Crystal; Case; Method; Remark; Result
pristine (110) facet of W; ordered monolayer of the carboxylic acid C7H6O2 (R-COOH → RCOO* + ½ H2, R = phenyl), 4.04 × 10¹⁴ molecules/cm², 2 per cell; BEEF-vdW on rev-vdW-DF2 geometries; not checked against measurements; "ΔE_rxn per molecule (vs uncoated surface + gas, negative if favourable) -2.16 eV; WF of the uncoated surface 5.07 eV"
hydroxylated α-Al2O3(0001) slab with 15.3 bridging OH per nm² of surface; ordered monolayer of the silanetriol C10H7F17O3Si (O-H* + R-Si(OH)3 → O-Si(OH)2R* + H2O, R = 1H,1H,2H,2H-perfluorodecyl), 2.56 × 10¹⁴ molecules/cm², 1 per cell; r²SCAN+rVV10 on rev-vdW-DF2 geometries; "not checked against measurements; the silanes aren't cross-linked"; ΔE_rxn per molecule (vs uncoated surface + gas, negative if favourable) -1.27 eV